Simulation summary

* PbAlCa4Ba2 (P-1, #2): SOGGA11 computed band gap Eg 0.00 eV